Crystal, Symmetry, System, Theory, Remark, Mean Fermi velocity [×10⁵ m/s]
SnTiNi2, Fm-3m, r2SCAN lattice parameters and atomic positions, DFT (r2SCAN), the lattice has imaginary phonons at 295 K in one or more functionals, 3.72
MgBaSi, P4/nmm, r2SCAN lattice parameters and atomic positions, DFT (PBEsol), -, 4.55
Nb5Ge3, P63/mcm, r2SCAN structure, DFT (PBEsol), -, 2.42
Pu2C3-type La2C3, -, r2SCAN lattice parameters and atomic positions, hybrid DFT (HSE06), -, 2.12
PtYP, P-6m2, r2SCAN lattice parameters and atomic positions, r²SCAN + SOC, -, 6.44
Al3Ir, P63/mmc, r2SCAN structure, DFT (r2SCAN), -, 6.61
Ta2Se, P4/nmm, r2SCAN lattice parameters and atomic positions, DFT (r2SCAN), "without dispersion, so weakly bound layers or chains may lie too far apart", 3.23
Cu4NaSb2, R-3m, r2SCAN lattice parameters and atomic positions, r²SCAN + SOC, -, 8.18
AlTiCu2, Fm-3m, r2SCAN lattice parameters and atomic positions, hybrid DFT (HSE06), -, 6.78
Ag2Lu, I4/mmm, r2SCAN lattice parameters and atomic positions, r²SCAN + SOC, -, 8.20
γ-NiZrH3, -, "crystal structure from r2SCAN, cell edges a, c, b in order of increasing length", DFT (PBEsol), -, 4.43
LuPtSi, Pnma, "r2SCAN structure, axes b < a < c", LAK, -, 6.38